First-principles data

When HfZr₂ (space group Cmcm, no. 63) is calculated with r²SCAN, the reflectance (450 nm) is 60 %, the reflectance (550 nm) is 62 %, the reflectance (633 nm) is 60 % and the reflectance (650 nm) is 60 %.
When CuSbSe₂ (space group R3m, no. 160) is calculated with r²SCAN+rVV10, the reflectance (450 nm) is 42 %, the reflectance (550 nm) is 45 %, the reflectance (633 nm) is 50 % and the reflectance (650 nm) is 50 %.
When BaMg₂AuGa (space group I4mm, no. 107) is calculated with r²SCAN, the reflectance (450 nm) is 63 %, the reflectance (550 nm) is 61 %, the reflectance (633 nm) is 66 % and the reflectance (650 nm) is 66 %.
When HfZrGe₄ (space group Amm2, no. 38) is calculated with r²SCAN, the reflectance (450 nm) is 54 %, the reflectance (550 nm) is 56 %, the reflectance (633 nm) is 57 % and the reflectance (650 nm) is 57 %.
We ran r²SCAN on Mg5Au4Ga (space group P4/mmm) and found that its reflectance (450 nm) is 85 %, its reflectance (550 nm) is 88 %, its reflectance (633 nm) is 88 % and its reflectance (650 nm) is 88 %.
When CaSc₃Pd₄ (space group P4/mmm, no. 123) is calculated with r²SCAN, the reflectance (450 nm) is 36 %, the reflectance (550 nm) is 44 %, the reflectance (633 nm) is 61 % and the reflectance (650 nm) is 64 %.
We ran r²SCAN on Y2Pd2Al3 (space group C2/m) and found that its reflectance (450 nm) is 49 %, its reflectance (550 nm) is 52 %, its reflectance (633 nm) is 58 % and its reflectance (650 nm) is 60 %.
We ran r²SCAN on MgRh₂Ga (space group P4/mmm, no. 123) and found that its reflectance (450 nm) is 51 %, its reflectance (550 nm) is 50 %, its reflectance (633 nm) is 51 % and its reflectance (650 nm) is 52 %.
When Pd₆BiSb₂ (space group P6̄2m, no. 189) is calculated with r²SCAN, the reflectance (450 nm) is 42 %, the reflectance (550 nm) is 52 %, the reflectance (633 nm) is 55 % and the reflectance (650 nm) is 55 %.
When NiRhSe₄ (space group P2/m, no. 10) is calculated with r²SCAN+rVV10, the reflectance (450 nm) is 50 %, the reflectance (550 nm) is 56 %, the reflectance (633 nm) is 58 % and the reflectance (650 nm) is 58 %.
We ran r²SCAN on Ca₂Cu₇Zn (space group P4̄m2, no. 115) and found that its reflectance (450 nm) is 59 %, its reflectance (550 nm) is 70 %, its reflectance (633 nm) is 79 % and its reflectance (650 nm) is 80 %.
When Mg7Bi (space group Fm-3m) is calculated with r²SCAN, the reflectance (450 nm) is 82 %, the reflectance (550 nm) is 80 %, the reflectance (633 nm) is 75 % and the reflectance (650 nm) is 75 %.
We ran r²SCAN on Ta₂MnCo (space group Fm3̄m, no. 225) and found that its reflectance (450 nm) is 55 %, its reflectance (550 nm) is 53 %, its reflectance (633 nm) is 50 % and its reflectance (650 nm) is 50 %.
We ran r²SCAN on Dy₅NiPb₃ (space group P6₃/mcm, no. 193) and found that its reflectance (450 nm) is 52 %, its reflectance (550 nm) is 44 %, its reflectance (633 nm) is 49 % and its reflectance (650 nm) is 49 %.
We ran r²SCAN on La₂Pt₄AuGa₃ (space group P4̄m2, no. 115) and found that its reflectance (450 nm) is 42 %, its reflectance (550 nm) is 48 %, its reflectance (633 nm) is 52 % and its reflectance (650 nm) is 54 %.
When Zr₆MoIr₅ (space group Cmmm, no. 65) is calculated with r²SCAN, the reflectance (450 nm) is 50 %, the reflectance (550 nm) is 52 %, the reflectance (633 nm) is 54 % and the reflectance (650 nm) is 54 %.